First-principles data

Rh5Si3 in Pbam, r²SCAN meta-GGA geometry, axes labelled b, a, c from longest to shortest by PBEsol + Boltzmann transport with a constant relaxation time (remark: the same calculation in r2SCAN missed its lab check on Hall coefficients for a constant mean free path) -> normal Hall coefficient at 295 K (low field along a, negative for n-type conduction) 1.02 ×10⁻¹⁰ m³/C, weak-field ordinary Hall coefficient at 295 K with the magnetic field along the b axis 1.67 ×10⁻¹⁰ m³/C, low-field ordinary Hall coefficient RH at 295 K for B ∥ c -0.280 ×10⁻¹⁰ m³/C, direction-averaged initial slope dρ_H/dB of the ordinary Hall resistivity at 295 K (negative if electron-like) 0.803 ×10⁻¹⁰ m³/C
gas-phase dissociation InMe(OAc)⁺ → In(OAc)⁺ + CH3 by ωB97M-V//ωB97X-D3(BJ) (remark: not checked against measurements) -> ΔE_diss(0 K) 3.09 eV
amorphous oxide with a metal composition of In:Ga:Zn = 3:1:1, O atom (bonded to 1 In, 2 Ga and 1 Zn at 1.93 to 2.23 Å), undefected host, quenched structure no. 1 by r2SCAN with semicore states (remark: such values missed their lab check; a learned potential made the glass) -> ¹⁷O QCC (C_Q) -2.15 MHz
zinc-blende-type AlN alloyed with Ca and Ta at cation fractions of 8.33% and 4.17%, respectively, unstressed, disorder represented by a single Al42Ca4Ta2N48 quasirandom cell by DFT-PBEsol (remark: not checked against measurements) -> energy referenced to the wurtzite polymorph 98.2 meV per formula unit
Ti(CH3)Cl3* → TiCl3* + CH3* reaction on aluminum-terminated γ-TiAl(110) by RPBE//rev-vdW-DF2 (remark: this method puts whole depositions too far uphill; may include the slab's own magnetism) -> surface reaction energy ΔE, each adsorbate in its own cell 0.17 eV
gaseous PF2Cl, name: chlorodifluorophosphine by CCSD(T)//ωB97X-D3(BJ) (remark: not checked against measurements) -> adiabatic IP 10.65 eV, electron affinity E(optimized neutral) − E(optimized anion) 0.55 eV, first VDE of the corresponding monoanion 3.39 eV
O impurity at an interstitial site in the Σ75 asymmetric GB of fcc Ir, θ = 52.2°, (3 -4 0)/(2 -11 10), ML-potential energy ranking 68 of 132 (1 = lowest energy), solute loading 0.9 atoms per nm² by PBEsol + Landauer transport (remark: the same calculation in r2SCAN missed its lab check on pure metals' clean boundaries) -> additional specific resistance due to the solute 0.076 fΩ m², RA 0.649 fΩ m², electron reflection coefficient R (mean), (3 -4 0) side incidence 57.3 %, electron reflection coefficient R (mean), (2 -11 10) side incidence 56.7 %, Landauer conductance per unit area 0.8788 ×10¹⁵ S/m²
gaseous InMe(nPr), name: methyl(propyl)indium by B2GP-PLYP-D3(BJ)//ωB97X-D3(BJ) (remark: not checked against measurements) -> IP_vert 6.59 eV, adiabatic IP 5.62 eV, electron affinity at the fixed neutral geometry 0.79 eV, electron affinity E(optimized neutral) − E(optimized anion) 1.23 eV, first VDE of the corresponding monoanion 1.46 eV
gas-phase reaction Al(CH2CHCH2)(N(CH3)2)2 → Al(N(CH3)2)2 + CH2CHCH2 by a collision-limit estimate on r2SCAN-D4//PBE0-D3(BJ) with Lindemann falloff (remark: not checked against measurements) -> log10 of the upper limit to the rate constant in s⁻¹ at 300 °C in 100 Pa of N2 -3.7
amorphous oxide with a metal composition of In:Ga:Zn = 5:1:6, O vacancy (charge +1; the missing O was bonded to 1 In, 1 Ga and 2 Zn; nearest metals Zn at 1.8 Å, Zn at 1.8 Å, In at 2.6 Å, Ga at 2.9 Å and Zn at 3.5 Å) by DFT-r2SCAN (remark: not checked against measurements; a learned potential made the glass; it may ionize in a larger cell; this form is never the stable one in HSE06) -> square root of the second central moment of the full EPR spectrum due to In, Ga and H hyperfine interactions 17.7 mT, square root of the second central moment of the full EPR spectrum due to In, Ga and H hyperfine interactions without the nucleus contributing most 15.2 mT, spin PR (fraction of the ~160-atom supercell) 0.076
hexagonal GaN, substitutional In impurity at the Ga site (InGa), neutral defect, directionally averaged by r2SCAN + T-matrix and Boltzmann transport (remark: this method missed its lab check) -> lattice heat conductivity for 1 × 10¹⁷ defects per cubic centimetre at 300 K 240 W/mK, κ_lat(300 K) at a defect concentration of 1×10¹⁸ cm⁻³ 238 W/mK, 300 K lattice thermal conductivity at a defect density of 1E19 cm-3 219 W/mK, lattice thermal conductivity at 300 K for a defect concentration of 1 × 10²⁰ cm⁻³ 148 W/mK, phononic thermal conductivity at 300 K with 1 × 10²¹ defects per cubic centimetre 62.6 W/mK
underdense amorphous InGaZnO4 of density 5.53 g/cm³, O atom (bonded to 1 In, 1 Ga and 1 Zn; 3.76 Å from the defect) at interstitial H (charge +1; as a hydroxyl; nearest metals Ga at 2.4 Å, In at 2.7 Å, Ga at 2.8 Å, Zn at 2.9 Å and Ga at 2.9 Å) by HSE06 on r2SCAN geometries (remark: such values missed their lab check; a learned potential made the glass) -> ¹⁷O QCC (C_Q) 4.72 MHz